{"formula": "CoRu7", "sg": "Fm-3m", "xc": "PET-OMat-S (machine-learned potential)", "shear modulus (Hill average) [GPa]": 165.2, "Young's modulus (Hill average) [GPa]": 414.5, "elastic constant C11 [GPa]": 422.9, "elastic constant C12 [GPa]": 210.2, "elastic constant C44 [GPa]": 222.0, "Poisson's ratio (Hill average)": 0.254}
{"formula": "Ti₂AgCu", "sg": "#99", "xc": "PET-MAD-S 1.6 (machine-learned potential)", "shear modulus (Hill average) [GPa]": 53.27, "Young's modulus (Hill average) [GPa]": 138.9, "elastic constant C11 [GPa]": 157.1, "elastic constant C12 [GPa]": 109.6, "elastic constant C13 [GPa]": 95.99, "elastic constant C33 [GPa]": 146.2}